Relaxed structures from a DFT study of these cases:
- the Cl-H pair (Cl on Mo's site and interstitial H) in Mo (Im-3m); 108-site supercell
- Cl on Mo's site in Mo (Im-3m); 108-site supercell
- interstitial H in Mo (Im-3m); 108-site supercell

They can include metastable forms, forms that only their symmetry keeps from distorting, and reference structures, such as a clean host or a free molecule. Many lattices were held, and may come from another functional. Learned potentials proposed many of the starting structures, and made any amorphous part.

A supercell with Cl in place of Mo and interstitial H (1 Cl, 1 H and 107 Mo atoms), relaxed in r2SCAN:
109
Lattice="0 -9.4647 -9.4647 9.4647 -9.4647 0 -9.4647 -9.4647 0" pbc="T T T"
Mo -6.307 -18.93 -9.462
Mo 3.152 -18.93 -9.462
Mo -3.153 -12.618 -9.462
Mo -0.002 -12.618 -9.462
Cl -1.577 -24.35 -7.931
Mo 1.625 -23.633 -7.887
Mo -4.735 -20.503 -7.887
Mo -1.577 -20.482 -7.9
Mo 1.58 -20.503 -7.887
Mo 4.734 -20.509 -7.886
Mo -7.875 -17.356 -7.888
Mo -4.728 -17.353 -7.888
Mo 1.573 -17.353 -7.888
Mo 4.72 -17.356 -7.888
Mo 7.887 -17.445 -7.887
Mo -1.577 -17.348 -7.891
Mo -4.728 -14.201 -7.887
Mo -1.577 -14.199 -7.887
Mo 1.573 -14.201 -7.887
Mo 4.685 -14.169 -7.887
Mo -1.577 -11.053 -7.887
Mo 1.576 -11.045 -7.886
H -1.577 -22.234 -7.342
Mo 0.037 -22.076 -6.278
Mo -6.307 -18.93 -6.312
Mo -3.155 -18.923 -6.311
Mo 0 -18.923 -6.311
Mo 3.152 -18.93 -6.312
Mo -9.438 -15.771 -6.283
Mo -6.304 -15.777 -6.307
Mo -3.154 -15.772 -6.311
Mo -0.001 -15.772 -6.311
Mo 3.15 -15.777 -6.307
Mo 6.283 -15.771 -6.283
Mo -6.296 -12.614 -6.303
Mo -3.153 -12.619 -6.311
Mo -0.002 -12.619 -6.311
Mo 3.141 -12.614 -6.303
Mo 6.273 -12.611 -6.278
Mo -3.158 -9.468 -6.307
Mo 0.003 -9.468 -6.307
Mo -1.577 -20.496 -4.72
Mo 1.571 -20.516 -4.738
Mo -4.736 -17.363 -4.73
Mo -1.577 -17.352 -4.739
Mo 1.582 -17.363 -4.73
Mo 4.731 -17.348 -4.732
Mo -7.887 -14.2 -4.731
Mo -4.733 -14.202 -4.731
Mo -1.577 -14.201 -4.737
Mo 1.578 -14.202 -4.731
Mo 4.732 -14.2 -4.731
Mo 7.887 -14.176 -4.682
Mo 4.739 -11.052 -4.738
Mo -4.74 -11.039 -4.723
Mo -1.577 -11.045 -4.734
Mo 1.585 -11.039 -4.723
Mo -1.577 -7.892 -4.723
Mo 1.579 -7.884 -4.732
Mo -3.154 -18.929 -3.158
Mo -0.001 -18.929 -3.158
Mo -6.31 -15.766 -3.155
Mo -3.159 -15.778 -3.162
Mo 0.004 -15.778 -3.162
Mo 3.155 -15.766 -3.155
Mo -6.308 -12.618 -3.153
Mo -3.158 -12.615 -3.169
Mo 0.003 -12.615 -3.169
Mo 3.154 -12.618 -3.153
Mo -6.31 -9.463 -3.154
Mo -3.152 -9.466 -3.152
Mo -0.003 -9.466 -3.152
Mo 3.155 -9.463 -3.154
Mo 6.306 -12.615 -3.139
Mo -3.158 -6.314 -3.149
Mo 0.003 -6.314 -3.149
Mo 0.004 -3.15 -3.139
Mo -1.577 -17.358 -1.592
Mo 1.583 -17.353 -1.583
Mo -4.731 -14.201 -1.575
Mo -1.577 -14.163 -1.625
Mo 1.576 -14.201 -1.575
Mo 4.732 -14.202 -1.578
Mo -4.72 -11.059 -1.564
Mo 1.565 -11.059 -1.564
Mo -7.878 -11.04 -1.585
Mo -1.577 -11.04 -1.579
Mo 4.723 -11.04 -1.585
Mo 7.887 -11.046 -1.575
Mo -4.736 -7.9 -1.583
Mo -1.577 -7.888 -1.576
Mo 1.581 -7.9 -1.583
Mo 4.727 -7.888 -1.583
Mo -1.577 -4.736 -1.574
Mo 1.577 -4.738 -1.578
Mo 0.036 -15.775 -0.036
Mo -3.181 -12.61 -0.028
Mo 0.026 -12.61 -0.028
Mo 3.171 -12.615 0
Mo -9.461 -9.468 -0.004
Mo -3.155 -9.455 -0.003
Mo 0 -9.455 -0.003
Mo 6.306 -9.468 -0.004
Mo -6.303 -6.313 -0.004
Mo -3.154 -6.307 0
Mo -0.001 -6.307 0
Mo 3.148 -6.313 -0.004
Mo 6.274 -6.31 -0.036
Mo 3.138 -3.151 0

A supercell with Cl in place of Mo and interstitial H (1 Cl, 1 H and 107 Mo atoms), relaxed in r2SCAN:
109
Lattice="0 -9.4647 -9.4647 9.4647 -9.4647 0 -9.4647 -9.4647 0" pbc="T T T"
Mo -6.311 -18.926 -9.461
Mo 3.156 -18.926 -9.461
H -1.577 -22.883 -9.442
Mo 1.629 -23.632 -7.889
Mo -4.737 -20.502 -7.884
Mo -1.577 -20.519 -7.879
Mo 1.583 -20.502 -7.884
Mo 4.735 -20.507 -7.886
Mo -7.879 -17.352 -7.882
Mo -4.729 -17.354 -7.885
Mo -1.577 -17.362 -7.887
Mo 1.574 -17.354 -7.885
Mo 4.724 -17.352 -7.882
Mo 7.887 -17.436 -7.895
Mo -4.726 -14.201 -7.887
Mo -1.577 -14.201 -7.89
Mo 1.571 -14.201 -7.887
Mo 4.681 -14.167 -7.889
Mo -1.577 -11.049 -7.888
Mo 1.574 -11.042 -7.886
Cl -1.577 -24.239 -7.75
Mo 0.019 -22.085 -6.292
Mo -6.305 -18.93 -6.312
Mo -3.153 -18.93 -6.312
Mo -0.002 -18.93 -6.312
Mo 3.15 -18.93 -6.312
Mo -6.306 -15.779 -6.305
Mo -3.154 -15.776 -6.312
Mo -0.001 -15.776 -6.312
Mo 3.151 -15.779 -6.305
Mo 6.28 -15.779 -6.282
Mo -6.294 -12.616 -6.308
Mo -3.153 -12.619 -6.315
Mo -0.002 -12.619 -6.315
Mo 3.14 -12.616 -6.308
Mo 6.291 -12.62 -6.292
Mo -3.16 -9.466 -6.304
Mo 0.005 -9.466 -6.304
Mo 0.03 -6.314 -6.282
Mo -1.577 -20.512 -4.734
Mo 1.563 -20.522 -4.746
Mo -4.734 -17.366 -4.726
Mo -1.577 -17.356 -4.735
Mo 1.579 -17.366 -4.726
Mo 4.722 -17.356 -4.721
Mo -7.886 -14.199 -4.733
Mo -4.731 -14.203 -4.732
Mo -1.577 -14.205 -4.746
Mo 1.576 -14.203 -4.732
Mo 4.731 -14.199 -4.733
Mo 7.887 -14.164 -4.675
Mo 4.747 -11.057 -4.746
Mo -4.743 -11.04 -4.724
Mo -1.577 -11.047 -4.737
Mo 1.588 -11.04 -4.724
Mo -1.577 -7.895 -4.718
Mo 1.588 -7.892 -4.721
Mo -3.149 -18.93 -3.158
Mo -0.005 -18.93 -3.158
Mo 3.153 -18.926 -3.156
Mo -6.307 -15.765 -3.154
Mo -3.158 -15.782 -3.163
Mo 0.003 -15.782 -3.163
Mo 3.152 -15.765 -3.154
Mo -6.311 -12.616 -3.156
Mo -3.16 -12.613 -3.174
Mo 0.005 -12.613 -3.174
Mo 3.156 -12.616 -3.156
Mo -3.155 -9.465 -3.153
Mo 0 -9.465 -3.153
Mo 3.156 -9.461 -3.156
Mo -3.16 -6.316 -3.15
Mo 0.005 -6.316 -3.15
Mo 6.306 -12.616 -3.14
Mo 0.004 -3.152 -3.14
Mo -1.577 -14.184 -1.659
Mo -1.577 -17.352 -1.584
Mo 1.573 -17.342 -1.571
Mo -4.735 -14.198 -1.579
Mo 1.58 -14.198 -1.579
Mo 4.733 -14.201 -1.577
Mo -7.882 -11.036 -1.587
Mo -4.731 -11.044 -1.571
Mo -1.577 -11.022 -1.593
Mo 1.577 -11.044 -1.571
Mo 4.727 -11.036 -1.587
Mo 7.887 -11.044 -1.576
Mo -4.738 -7.896 -1.578
Mo -1.577 -7.888 -1.571
Mo 1.583 -7.896 -1.578
Mo 4.737 -7.878 -1.571
Mo -1.577 -4.737 -1.575
Mo 1.577 -4.736 -1.577
Mo 0.019 -15.775 -0.011
Mo -3.222 -12.59 -0.021
Mo 0.067 -12.59 -0.021
Mo 3.177 -12.609 -0.006
Mo -3.155 -9.458 0.001
Mo 0.001 -9.458 0.001
Mo 6.307 -9.469 -0.003
Mo -6.304 -6.309 -0.002
Mo -3.154 -6.308 0
Mo -0.001 -6.308 0
Mo 3.149 -6.309 -0.002
Mo 6.291 -6.31 -0.011
Mo -3.15 -3.154 0.001
Mo -0.005 -3.154 0.001
Mo 3.133 -3.145 -0.006
Mo 0.003 -0.004 -0.003

A supercell with Cl in place of Mo and interstitial H (1 Cl, 1 H and 107 Mo atoms), relaxed in r2SCAN:
109
Lattice="0 -9.4647 -9.4647 9.4647 -9.4647 0 -9.4647 -9.4647 0" pbc="T T T"
Mo -6.313 -18.926 -9.46
Mo -3.158 -18.928 -9.463
Mo 0.003 -18.928 -9.463
Mo 3.158 -18.926 -9.46
Mo -3.145 -12.619 -9.463
Mo -0.009 -12.619 -9.463
Mo -3.286 -22.078 -9.449
Mo 0.131 -22.078 -9.449
Cl -1.577 -24.083 -7.851
Mo 1.639 -23.636 -7.882
Mo -4.748 -20.498 -7.877
Mo -1.577 -20.503 -7.871
Mo 1.593 -20.498 -7.877
Mo 4.739 -20.506 -7.885
Mo -4.731 -17.352 -7.886
Mo -1.577 -17.358 -7.889
Mo 1.576 -17.352 -7.886
Mo 7.887 -17.43 -7.895
Mo -7.884 -17.348 -7.886
Mo 4.729 -17.348 -7.886
Mo -4.723 -14.2 -7.887
Mo -1.577 -14.2 -7.89
Mo 1.568 -14.2 -7.887
Mo 4.671 -14.171 -7.882
Mo -1.577 -11.044 -7.888
Mo 1.57 -11.041 -7.885
Mo 0.002 -25.23 -6.31
Mo 0.021 -22.079 -6.288
Mo -6.309 -18.926 -6.311
Mo -3.155 -18.928 -6.312
Mo 0 -18.928 -6.312
Mo 3.154 -18.926 -6.311
Mo -6.308 -15.779 -6.304
Mo -3.155 -15.776 -6.312
Mo 0 -15.776 -6.312
Mo 3.153 -15.779 -6.304
Mo 6.308 -15.766 -6.31
Mo -6.29 -12.614 -6.304
Mo -3.151 -12.618 -6.312
Mo -0.004 -12.618 -6.312
Mo 3.135 -12.614 -6.304
Mo 6.288 -12.615 -6.288
Mo -3.159 -9.465 -6.303
Mo 0.004 -9.465 -6.303
Mo -1.577 -20.511 -4.736
Mo 1.563 -20.519 -4.744
Mo -4.739 -17.364 -4.729
Mo -1.577 -17.356 -4.737
Mo 1.585 -17.364 -4.729
Mo 4.731 -17.349 -4.731
Mo -7.89 -14.197 -4.735
Mo -4.733 -14.202 -4.733
Mo -1.577 -14.203 -4.744
Mo 1.578 -14.202 -4.733
Mo 4.735 -14.197 -4.735
Mo 7.887 -14.165 -4.681
Mo 4.747 -11.054 -4.744
Mo -4.742 -11.035 -4.722
Mo -1.577 -11.045 -4.735
Mo 1.587 -11.035 -4.722
Mo -1.577 -7.886 -4.728
Mo 1.579 -7.884 -4.731
Mo -3.15 -18.93 -3.159
Mo -0.005 -18.93 -3.159
Mo 3.154 -18.926 -3.155
Mo -6.312 -15.767 -3.156
Mo -3.162 -15.785 -3.164
Mo 0.007 -15.785 -3.164
Mo 3.157 -15.767 -3.156
Mo -6.316 -12.618 -3.155
Mo -3.168 -12.615 -3.175
Mo 0.013 -12.615 -3.175
Mo 3.161 -12.618 -3.155
Mo -3.153 -9.465 -3.153
Mo -0.002 -9.465 -3.153
Mo 3.156 -9.461 -3.155
Mo -3.158 -6.316 -3.157
Mo 0.003 -6.316 -3.157
Mo 6.307 -12.616 -3.139
Mo 0.002 -3.151 -3.139
Mo -1.577 -14.216 -1.672
Mo -1.577 -17.352 -1.583
Mo 1.574 -17.346 -1.576
Mo -4.741 -14.202 -1.579
Mo 1.586 -14.202 -1.579
Mo 4.737 -14.203 -1.578
Mo -4.733 -11.052 -1.564
Mo 1.578 -11.052 -1.564
Mo -7.885 -11.036 -1.586
Mo -1.577 -11.022 -1.591
Mo 4.73 -11.036 -1.586
Mo 7.887 -11.043 -1.578
Mo -4.737 -7.899 -1.583
Mo -1.577 -7.891 -1.575
Mo 1.582 -7.899 -1.583
Mo 4.736 -7.881 -1.576
Mo -1.577 -4.737 -1.577
Mo 1.573 -4.738 -1.578
H -1.577 -12.71 -0.556
Mo -3.163 -15.768 -0.005
Mo 0.008 -15.768 -0.005
Mo 3.195 -12.612 -0.004
Mo -9.461 -9.468 -0.006
Mo 6.306 -9.468 -0.006
Mo -6.304 -6.313 -0.004
Mo -3.154 -6.311 -0.002
Mo -0.001 -6.311 -0.002
Mo 3.149 -6.313 -0.004
Mo 3.115 -3.147 -0.004

A supercell with Cl in place of Mo and interstitial H (1 Cl, 1 H and 107 Mo atoms), relaxed in r2SCAN:
109
Lattice="0 -9.4647 -9.4647 9.4647 -9.4647 0 -9.4647 -9.4647 0" pbc="T T T"
Mo -3.154 -25.229 -9.463
Mo -6.305 -18.929 -9.461
Mo -3.154 -18.926 -9.463
Mo 0 -18.926 -9.462
Mo 3.153 -18.931 -9.461
Mo -3.154 -12.622 -9.463
Mo -0.003 -12.62 -9.462
Cl -1.581 -24.024 -7.894
Mo 1.625 -23.634 -7.887
Mo -4.731 -20.506 -7.887
Mo -1.579 -20.507 -7.887
Mo 1.573 -20.508 -7.887
Mo 4.725 -20.516 -7.891
Mo -4.729 -17.353 -7.886
Mo -1.578 -17.359 -7.885
Mo 1.576 -17.353 -7.886
Mo 7.919 -17.45 -7.949
Mo -7.879 -17.349 -7.887
Mo 4.719 -17.349 -7.899
Mo -4.732 -14.203 -7.887
Mo -1.579 -14.203 -7.887
Mo 1.573 -14.201 -7.887
Mo 4.673 -14.159 -7.892
Mo -1.577 -11.054 -7.892
Mo 1.577 -11.044 -7.887
Mo 0.014 -25.22 -6.312
Mo 0.017 -22.075 -6.291
Mo -6.306 -18.928 -6.313
Mo -3.154 -18.923 -6.31
Mo -0.002 -18.926 -6.311
Mo 3.146 -18.93 -6.314
H 7.088 -17.331 -6.32
Mo -6.31 -15.78 -6.305
Mo -3.156 -15.777 -6.308
Mo -0.001 -15.776 -6.309
Mo 3.149 -15.778 -6.305
Mo 6.274 -15.685 -6.317
Mo -6.298 -12.618 -6.305
Mo -3.155 -12.629 -6.312
Mo -0.005 -12.624 -6.311
Mo 3.136 -12.612 -6.305
Mo 6.286 -12.605 -6.29
Mo -3.192 -9.529 -6.305
Mo 0.019 -9.482 -6.305
Mo -1.578 -20.506 -4.736
Mo 1.563 -20.518 -4.746
Mo -4.735 -17.362 -4.727
Mo -1.577 -17.353 -4.736
Mo 1.583 -17.363 -4.728
Mo 4.725 -17.346 -4.725
Mo -7.89 -14.196 -4.734
Mo -4.733 -14.203 -4.732
Mo -1.578 -14.202 -4.733
Mo 1.576 -14.202 -4.732
Mo 4.726 -14.187 -4.731
Mo 7.888 -14.164 -4.681
Mo -4.749 -11.045 -4.718
Mo -1.577 -11.047 -4.729
Mo 1.586 -11.037 -4.72
Mo 4.744 -11.05 -4.745
Mo -1.543 -7.885 -4.672
Mo 1.582 -7.881 -4.733
Mo -3.149 -18.929 -3.159
Mo -0.002 -18.929 -3.16
Mo -6.308 -15.765 -3.155
Mo -3.158 -15.779 -3.154
Mo 0.005 -15.779 -3.156
Mo 3.155 -15.765 -3.155
Mo 6.306 -15.775 -3.154
Mo -6.312 -12.619 -3.153
Mo -3.159 -12.617 -3.168
Mo 0.003 -12.616 -3.168
Mo 3.153 -12.617 -3.153
Mo -6.309 -9.463 -3.155
Mo 3.157 -9.462 -3.155
Mo 6.305 -12.613 -3.141
Mo -3.151 -9.468 -3.148
Mo 0.003 -9.47 -3.144
Mo 0.011 -6.31 -3.147
Mo 0.004 -3.15 -3.14
Mo -1.574 -17.35 -1.588
Mo 1.58 -17.346 -1.579
Mo -4.73 -14.196 -1.575
Mo -1.577 -14.169 -1.625
Mo 1.576 -14.196 -1.574
Mo 4.731 -14.201 -1.578
Mo -4.719 -11.054 -1.563
Mo 1.566 -11.056 -1.563
Mo -7.875 -11.039 -1.589
Mo -1.577 -11.043 -1.572
Mo 4.723 -11.037 -1.588
Mo 7.887 -11.044 -1.58
Mo -4.735 -7.898 -1.581
Mo -1.575 -7.888 -1.567
Mo 1.586 -7.899 -1.581
Mo 4.736 -7.882 -1.581
Mo -1.577 -4.737 -1.574
Mo 1.579 -4.736 -1.577
Mo 0.005 -15.767 -0.004
Mo -3.175 -12.612 -0.018
Mo 0.019 -12.612 -0.021
Mo 3.167 -12.616 -0.005
Mo -9.45 -9.475 -0.015
Mo 6.303 -9.473 -0.013
Mo -6.308 -6.314 -0.004
Mo -3.156 -6.311 0
Mo 0.002 -6.311 0.001
Mo 3.155 -6.313 -0.005
Mo 3.138 -3.15 -0.006
